Formula  Symmetry  Case  Functional  Remark  Result
B$_5$N$_2$PAs$_2$  Cm, no. 8  -  PBEsol  -  orientationally averaged effective hole mass (harmonic average) 0.305 m_0
Sn$_2$GeSSe$_5$  P3m1, no. 156  +1.8% [11-20]/[1-100] shear strain  HSE06+D3(BJ)  -  theoretical band gap E$_g$ 0.58 eV
intermetallic TaPt  Cmcm, no. 63  -  EAM (force field)  -  volume 17.0 Å³/atom
Al$_3$PAs$_2$  P3m1, no. 156  -  LDA  -  conduction-band effective mass 0.31 m_0
Al$_2$In$_2$N$_3$As  Pmm2, no. 25  -  PBEsol  without LO-TO splitting  highest Γ-point phonon frequency 616 1/cm
PtCoGe$_2$Si$_2$  R-3m, no. 166  -  r2SCAN  -  ρλ along the c-axis 22.70 10⁻¹⁶ Ω m²
Ca2RuH6  Fm-3m  -  LDA  -  volume 9.7 Å³/atom
intermetallic Ca$_4$Zn  I4/mmm, no. 139  -  HSE06  without LO-TO splitting  highest Γ-point phonon frequency 174 1/cm